{"formula": "orthorhombic PtPdSi2", "sg": "Pmn2_1", "case": "substitutional Ni on the Pd site, 1 out of 8", "xc": "DFT (PBE)", "electronic density of states near the Fermi level (within about 0.4 eV) [states/eV per atom]": 0.287}
{"formula": "trigonal Ga5AlAs6", "sg": "P3m1", "case": "substitutional In on the Ga site (site 3 of 5), 1 out of 15", "xc": "DFT (PBEsol)", "ΔE_sub [eV]": 0.29}
{"formula": "orthorhombic CoAuSi2", "sg": "Pmn2_1", "case": "neutral Au vacancy defect, cell size N_atoms = 32", "xc": "DFT (PBEsol)", "mean outward relaxation of the nearest neighbours around the defect [Å]": -0.181, "maximum atomic displacement in the host lattice [Å]": 0.508}
{"formula": "NaKCl2", "sg": "R-3m", "case": "neutral O interstitial, 28-atom cell", "xc": "HSE06@PBE", "theoretical maximum gap around the Fermi energy [eV]": 5.319, "theoretical HOMO-LUMO energy gap ΔEHL [eV]": 5.319}